| Compound | Space group | System | Functional | d(W–W) (most elongated W–W bond, shear strain γ = 17.5%) [angstrom] | d(W–W) (most elongated W–W bond, shear strain γ = 21%) [angstrom] | d(W–W) (most elongated W–W bond, shear strain γ = 24.5%) [angstrom] |
|---|---|---|---|---|---|---|
| tungsten | #223 | A15 structure, in shear on (001) along [110], other stresses relaxed | r²SCAN | 3.005 | 3.046 | 3.086 |